Simulation summary

| Formula | Symmetry | System | Theory | Remark | Result |
|---|---|---|---|---|---|
| P impurity in the Σ7 (0001) twist GB of hcp Ru | - | one solute atom per 1.33 nm² | PBEsol | only its sign in r2SCAN was checked against measurements | solute-induced change in the work of separation per solute atom in the Rice-Wang model, lowest-energy site on either fracture surface (negative = embrittling) -1.32 eV |
| reaction CH2NC* + O* → CHNC* + OH* on the Ni(111) surface | - | - | rev-vdW-DF2 | - | length of the breaking C-H bond in the transition state 1.46 Å; H–O distance in the transition state, forming bond 1.25 Å; magnitude of the imaginary frequency at the transition state in the rigid-slab approximation 1606 1/cm; net adsorbate charge at the transition state from Bader analysis -1.32 e; ZPE correction to the forward barrier -0.17 eV |
| gas-phase dissociation GaMe(OtBu)⁺ → Ga(OtBu) + CH3⁺ | - | - | ωB97M-V//ωB97X-D3(BJ) | not checked against measurements | dissociation energy at 0 K 4.34 eV |
| wurtzite AlN | P63mc | Mg on Al's site, in its lowest form at each charge | r2SCAN | not checked against measurements | relaxation volume at charge -1, Fermi level at the top of the valence band 4.9 Å3; relaxation volume (charge state -1, electron reservoir at the CBM) -1.9 Å3; linear strain dependence of the formation energy under in-plane biaxial tension on (001), defect charge -1, Fermi level pinned at the valence band edge -216 meV/%; dE^f/dε under [100] uniaxial tension, charge state -1, EF = EV -77 meV/% |
| IrH(PF3)4 adsorbed on Ir(111) precovered with 5.0 O per nm² | - | 1.61 nm² cell | r2SCAN+rVV10//rev-vdW-DF2 | the same calculation in rev-vdW-DF2 missed its lab check on clean surfaces | surface binding energy of the adsorbate, Eb (negative if bound) -0.98 eV |
| [Fe(H2O)6]^3+ + C2H2O2S^2- = [Fe(C2H2O2S)(H2O)4]^+ + 2 H2O (aqueous) | - | ligand, in any protonation state: thioglycolate | LC-ωPBE-D3(BJ)/SMD//B3LYP-D4 with no outer waters | the same calculation in ωB97M-V/SMD missed its lab check; the method's mean absolute error on like measurements is 8.8 log units; a ligand is largely a radical, so the oxidation state is only formal | base-10 logarithm of the binding constant K at 25 °C 44.7 |
| I transfer from adsorbed SiFI2 to the Si/Ti-terminated C54-TiSi2(131) surface (unit cell with a < b < c) to give SiFI* and I* | - | - | harmonic transition-state theory on optB88-vdW//rev-vdW-DF2 | the same calculation in rev-vdW-DF2 missed its lab check on barriers; the barrier may be far too high, as the path may not begin at the reactant's lowest pose | log10 of the forward rate coefficient in s⁻¹ at 200 °C 9.4; log10 of the forward rate coefficient in s⁻¹ at 300 °C 9.8; log10 of the forward rate coefficient in s⁻¹ at 400 °C 10.2; common logarithm of the rate constant of the back reaction in s⁻¹ per site, at 300 °C and unit coverages 4.0 |
| alpha-quartz silica | - | Pt_{Si}, net spin 2 μB at charge 0 and 1 μB at charge -1 | HISS | - | ΔQ in the one-dimensional configuration coordinate diagram (0/-1) 3.99 amu^½ Å; largest atomic displacement between the 0 and -1 charge states 0.53 Å |
| solid Y(C5Me5)2(C6H8N) (C6H8N has SMILES Cc1ccc(C)[n-]1) | - | molecular crystal, space group P21/c, 4 formula units per primitive cell | rev-vdW-DF2 | this method missed its lab check on differences between like compounds; this functional's sublimation energies depend on the pseudopotentials | static sublimation energy without vibrational contributions 151.6 kJ/mol; subl. enthalpy (298 K, ΔE_static − 2RT approximation) 146.6 kJ/mol; energy cost of breaking up the lattice into free molecules without geometry relaxation 157.9 kJ/mol; ΔE_relax (isolated molecule, crystal geometry → optimized geometry) -6.3 kJ/mol |
| amorphous InGaZnO4 of low density (4.75 g/cm³) | - | Zn atom (bonded to 4 O; 3.40 Å from the defect) at an O vacancy holding one H (charge +1; as H on metal; the missing O was bonded to 2 In and 1 Ga; nearest metals Ga at 1.8 Å, In at 2.3 Å, In at 2.4 Å, Ga at 3.3 Å and Zn at 3.4 Å) | r2SCAN | such values missed their lab check; a learned potential made the glass | ⁶⁷Zn NMR quadrupolar coupling parameter C_Q 43.5 MHz; quadrupolar asymmetry parameter ηQ 0.43 |
| Ruddlesden-Popper Sr3Ti2O7 with 1 La for Sr and 1 Na for Sr in 2 formula units | - | lowest arrangement found, stress-free, space group P1, the ideal Ruddlesden-Popper cell's axes a ≤ b | PBEsol on r2SCAN+rVV10 geometries | this method missed its lab check | electronic dielectric constant along a 5.47; b-axis optical permittivity 5.49; optical dielectric constant along the c axis 5.02 |
| amorphous In-Ga-Zn oxide (In:Ga:Zn = 2:2:1) | - | O atom (bonded to 1 In and 2 Ga at 1.82 to 2.31 Å), defect-free, quenched sample 2 | r2SCAN | such values missed their lab check; a learned potential made the glass; the sign means little, as η is near 1 | ¹⁷O QCC (C_Q) 3.66 MHz; quadrupolar asymmetry parameter ηQ 0.97 |